PBEsol predicts that a sheet of ZnGeBr6 has an ionization potential of 6.9 eV. r2SCAN predicts that K4Cu3FeF12 (Amm2, No. 38) has a magnetic moment of 0.2 μ_B/atom. GFN1-xTB (tight binding) gives AlB3P4 (P-43m, No. 215) (ε = +4.5% along [111], all other strain components zero) (remark: doubtful: the gap is so narrow that the bands may be inverted) an electron effective mass m* of 0.06 m_e. MACE-MPA-0+D3(BJ) (machine-learned potential) gives WSeTe (P-6m2, No. 187) ((0001) plane strained biaxially by +1.5%, remaining dimensions unchanged) a strain energy per atom of 5.752 meV per atom and a mean in-plane stress (negative in compression) of 2.739 GPa. LDA gives Au2FI (Amm2, No. 38) an electronic density of states at the Fermi level N(EF) of 0.533 states/eV per atom and an avg. Fermi velocity vF of 3.053 10⁵ m/s. GFN1-xTB (tight binding) gives MoNbS4 (P-6m2, No. 187) (biaxially strained by -1.2% in the (0001) plane) a N(E) within ~0.2 eV of EF of 0.718 states/eV per atom, a strain energy per atom of 2.359 meV per atom and a mean in-plane stress (negative in compression) of -2.077 GPa. r²SCAN+rVV10 predicts that ordered W0.5Mo0.5Te0.5Se1.5 (P1, No. 1) (+1% axial strain in the [001] direction) has a direction-averaged hole mass mh (harmonic mean) of 0.989 m_e, a strain energy per atom of 1.143 meV per atom and a uniaxial normal stress (compression negative) of 1.629 GPa. PBEsol gives ordered In1.5Ga0.5O3 (R3, No. 146) (biaxially strained by +1.2% in the (11-20) plane) (remark: doubtful) a direction-averaged hole mass mh (harmonic mean) of 3.010 m_e.